When As incorporated on the Al sublattice (AsAl) in alpha-Al2O3 (charge +1, spin 1/2, about C3 symmetry, nucleus: Al with 6 O at 1.83 to 2.02 Å, 2.73 Å from the atom with the most spin) is calculated with r2SCAN on HSE06 geometries (remark: this charge is never the stable one), the e²qQ/h of ²⁷Al is 4.52 MHz and the atomic spin population (Voronoi partitioning) is -0.001 electrons.